[r2SCAN meta-GGA] Na4NpO4 (space group C2/m): volume = 15.3 Å³ per atom
[r2SCAN meta-GGA] In2GaF8 (space group C2/m): states at the Fermi level = 0.093 per eV per atom
[r2SCAN meta-GGA] ScTaCoRu (space group P4mm): field gradient Vzz (Sc) = -0.76 ×10²¹ V/m², field gradient's asymmetry (Sc) = 0.00, quadrupole coupling size (Sc) = 4.05 MHz, highest NQR line (Sc) = 0.868 MHz, field gradient Vzz (Ta) = 4.95 ×10²¹ V/m², field gradient's asymmetry (Ta) = 0.00
[r2SCAN meta-GGA] Na2PbRu3O8 (space group R3m): electron density of states mass = 18 m_e, effective density of conduction states at 300 K = 1.9e+21 per cm³, distance to the next conduction band of its spin = 0.11 eV, hole mass = 0.84 m_e, hole density of states mass = 0.83 m_e, effective density of valence states at 300 K = 1.9e+19 per cm³
[r2SCAN meta-GGA] Ca3Pd2Pt (space group Cmmm): reflectance (450 nm) = 50 %, reflectance (550 nm) = 68 %, reflectance (633 nm) = 73 %, reflectance (650 nm) = 73 %
[r2SCAN meta-GGA] RhPdP (space group Pnma): plasma frequency = 2.53 eV, rms Fermi velocity = 4.28 ×10⁵ m/s, resistivity times mean free path = 34.9 ×10⁻¹⁶ Ω m², lowest plasma frequency = 2.39 eV, highest plasma frequency = 2.63 eV, resistivity times mean free path along best axis = 30.8 ×10⁻¹⁶ Ω m²
[r2SCAN meta-GGA] Mn2Au3Al (space group Cmmm): states at the Fermi level = 0.33 per eV per atom
[r2SCAN+rVV10] Zn2(O2)F4 (space group C2/m): electron mass (at 20° from the normal to the ab plane) = 11 m_e, electron mass (at 20° from a) = 28 m_e, electron mass (along b) = 29 m_e
[r2SCAN meta-GGA] CuAgGa (space group P4/nmm): resistivity times mean free path along worst axis = 11.8 ×10⁻¹⁶ Ω m²
[r2SCAN meta-GGA] VFe2B4 (space group Immm) (remark: metallic, and in good metals electrons carry most of the heat): bulk over shear modulus = 1.21, longitudinal sound speed = 9.14 km/s, transverse sound speed = 5.74 km/s, mean sound speed = 6.32 km/s, Debye temperature = 942 K, minimum lattice thermal conductivity = 2.9 W/(m K)
[r2SCAN meta-GGA] LaNi2Si (space group R-3m): width of hyperbolic range = 0.00 eV, mean interband ε2 from 800 to 2500 nm = 26
[r2SCAN meta-GGA] Hf4FeCo2 (space group R-3m): nearest neighbours (Hf–Co) = 2.67 Å, nearest neighbours (Hf–Fe) = 2.71 Å
[r2SCAN meta-GGA] HfTiZnC (space group R3m): reflectance (450 nm) = 47 %, reflectance (550 nm) = 38 %, reflectance (633 nm) = 48 %, reflectance (650 nm) = 49 %
[r2SCAN meta-GGA] Ca3SeF3 (space group R-3): electron mass (in the ab plane) = 1.5 m_e, electron mass (along c) = 4.5 m_e
[r2SCAN+U] CsCrV2O7 (space group P2/c): calculated least direct gap slope with log volume = 0.95 eV, log moment slope with log volume = 0.08, hydrostatic bulk modulus = 57.6 GPa
[r2SCAN meta-GGA] Mo2FeNi3 (space group P63/mmc): width of hyperbolic range = 0.00 eV, mean interband ε2 from 800 to 2500 nm = 56